DFT results

An O atom (bonded to 1 In, 1 Ga and 1 Zn; 3.62 Å from the defect) at an O vacancy holding two H (charge 0; as two H on metals; the missing O was bonded to 2 In, 1 Ga and 1 Zn; nearest metals Ga at 1.7 Å, Zn at 2.1 Å, In at 2.5 Å, In at 2.8 Å and Ga at 2.9 Å) in low-density amorphous structure of InGaZnO4 at 5.53 grams per cubic centimetre was studied in r2SCAN (remark: not checked against measurements; a learned potential made the glass; with the core hole its sign may differ), where its O 1s BE shift (initial state only) vs. mean O BE of the defect-free film equals -0.26 eV and its defect-induced initial-state shift in the O 1s binding energy of the same atom equals -0.07 eV.